DFT results

Within r2SCAN, Ta2MoGa (space group Fm-3m) is found to have a volume per atom of 16.5 A^3/atom.